{"formula": "rhombohedral CuCo3Ta2", "sg": "R-3m, No. 166", "xc": "PBEsol", "lowest q = 0 optical phonon frequency ν_opt (minus sign if imaginary) [cm^-1]": -83.48}
{"formula": "monoclinic Sc2Na2S3Te", "sg": "C2, No. 5", "case": "lattice fixed to that of Na2Al2S3Te", "xc": "PBEsol", "lowest q = 0 optical phonon frequency ν_opt (minus sign if imaginary) [cm^-1]": 55.32, "⟨ε∞⟩": 5.403, "directionally averaged long-wavelength refractive index": 2.325}
{"formula": "monoclinic Al2Li2Se3Te", "sg": "C2, No. 5", "xc": "PBEsol", "mean atomic volume [Å³/atom]": 24.4}
{"formula": "tetragonal CdCa4Ba", "sg": "P4/mmm, No. 123", "case": "(001) biaxial strain, ε = +1.5%", "xc": "r²SCAN+D3(BJ)+SOC", "mean atomic volume [Å³/atom]": 40.5}